Calculated properties

formula & symmetry & system & theory & remark & result \\
\hline
orthorhombic Sc$_{3}$GeSe$_{2}$ (103) surface & Immm & - & r²SCAN & - & surface energy 0.68 J/m² \\
rhombohedral Sc$_{4}$Zn$_{3}$Ga (11$\bar{2}$0) surface & R$\bar{3}$m & - & r²SCAN & - & work function 3.95 eV \\
Mg2VO3 & P-3m1 & - & HSE06, on the structure from r2SCAN+U & - & electronic permittivity 3.73 \\
orthorhombic AgZnGaTe$_{3}$ & C222$_{1}$ & bands: hse06, direction: fastest, kelvin: 300, field: 20, length: 50, height: 0.75 & ensemble Monte Carlo (on r2SCAN's valleys corrected by HSE06, with an input set by hand) & with an input chosen by hand & mean velocity of electrons over their first 50 nm at 20 kV/cm 1.66 10⁷ cm/s; electron mobility along the field by Monte Carlo 2100 cm²/(V s) \\
orthorhombic Sc$_{3}$InO$_{2}$ & Pmmn & - & r²SCAN & - & volume 18.0 Å³ per atom \\
orthorhombic CuHg$_{2}$InS$_{4}$ (110) surface & Pmn2$_{1}$ & - & r²SCAN & - & ionization potential 5.36 eV \\
monoclinic Ni$_{4}$AlGe$_{3}$ & Cm & - & r²SCAN & - & root-mean-square Fermi velocity 5.10 10⁵ m/s; plasma frequency along a 3.74 eV; plasma frequency along b 6.22 eV; plasma frequency along c 4.22 eV \\
rhombohedral Ce$_{6}$ScO$_{12}$ (10$\bar{1}$0) surface & R$\bar{3}$ & - & r²SCAN & - & surface energy 1.03 J/m² \\